DFT results

diamond-cubic Ge [Fd-3m], Ga on Ge's site next to N on Ge's site, at the measured lattice, charge -1, spin 1/2, about C3v symmetry, nucleus: Ge with 1 N at 2.08 Å and 3 Ge at 2.50 Å, with the most spin, mean of 3 alike / r2SCAN on HSE06 geometries (remark: the cell is far too small for this state; sensitive to the k-mesh; the isotropic part lacks core polarization) / a_iso(⁷³Ge) -66.7 MHz / ⁷³Ge anisotropic hf coupling A_aniso (A∥ = A_iso + 2A_aniso) -2.07 MHz